Simulation summary

When the reaction O-H* + Hf(NEtMe)4 → O-Hf(NEtMe)3* + HNEtMe (Hf(NEtMe)4 = tetrakis(ethylmethylamido)hafnium) at a full inhibitor layer of butylphosphonic acid (bound by BuPO3H2 + OH* → PC4H10O3* + H2O; 3.3 per nm²), less one molecule per cell, on a-HfO2 slab with 6.7 surface OH per nm² (supercell area 1.19 nm², p_gas = 10 Pa) is calculated with transition-state theory on optB88-vdW//r2SCAN+rVV10 (remark: not checked against measurements; one patch of a glass that a learned potential made; with estimated vibrations), the log10 of the surface reaction rate constant relative to the adsorbed state, k in s⁻¹, T = 250 °C is 3.9.